Calculated properties

Task: estimate the DFT-PBE result for Ru4Ge3Si (No. 146) ((11-20)-plane biaxial strain: +2%, cell clamped out of plane).
Answer: mean distance to the closest neighbouring atom 2.462 Å, minimum distance from Ge to its nearest neighbors 2.466 Å and maximum first-shell bond length around germanium 3.098 Å

Task: estimate the rev-vdW-DF2 result for a sheet of GeBiSbS4 (+4% uniaxial strain in its plane, at right angles to a shortest lattice vector, other dimensions held).
Answer: strain energy 7.256 meV per atom and in-plane uniaxial stress (+ tensile, − compressive) 3.264 N/m

Q: What does PET-MAD-S 1.6 (machine-learned potential) give for As3Al2B3N8 (No. 25) (remark: doubtful: it includes the strain energy of another functional's geometry)?
A: The formation energy per atom is -0.17 eV atom⁻¹.

Task: estimate the DFT-PBEsol result for TlScF4 (No. 123) (+3% axial strain along [001] at fixed cross-section).
Answer: strain energy 2.916 meV per atom and longitudinal stress in uniaxial tension (+) or compression (−) 1.856 GPa

Q: What does PET-OMat-S (machine-learned potential) give for Ta2Nb3N5 (P-6m2) (-1.5% biaxial strain in the (0001) plane)?
A: The average volume per atom is 10.8 Å³ per atom.

Task: estimate the DFT-PBE result for PbCd3Se4 (No. 160).
Answer: average volume per atom 32.2 Å³ per atom

Task: estimate the GFN1-xTB (tight binding) result for delta′-Ti2N (biaxially strained by +1.5% in the (001) plane).
Answer: strain energy 3.331 meV per atom and ⟨σ∥⟩ (tension positive) 2.798 GPa

Q: What does SCC-DFTB+LJ (tight binding) give for an atomically thin sheet of C (biaxial in-plane strain ε = +1.2%)?
A: The strain energy is 12.71 meV per atom and the mean in-plane stress (σxx + σyy)/2 (negative in compression) is 6.205 N/m.

Task: estimate the DFT-r2SCAN result for γ-Li3VO4 (+3% axial strain along [001] at fixed cross-section).
Answer: mean distance to the closest neighbouring atom 1.810 Å, minimum distance from O to its nearest neighbors 1.715 Å and maximum first-shell bond length around oxygen 1.966 Å

Q: What does DFT-PBE give for β-Si3N4 (at 1.5 GPa)?
A: The calculated density is 3.148 g cm⁻³, the mean distance to the closest neighbouring atom is 1.742 Å and the shortest interatomic distance involving Si is 1.739 Å.
Measurements on Si3N4 (β, P63/m) at ambient pressure find a density of 3.187 g/cm³ (calculated from lattice constants).

Q: What does DFT-PBE give for Ge3Si (P-3m1)?
A: The min. optical phonon freq. at Γ (imag. as negative) is 54.44 cm⁻¹.

Task: estimate the MACE-MPA-0 (machine-learned potential) result for Ge2Si3 (No. 160) (biaxially strained by -1.2% in the (0001) plane).
Answer: strain energy 3.597 meV per atom and ⟨σ∥⟩ (tension positive) -2.279 GPa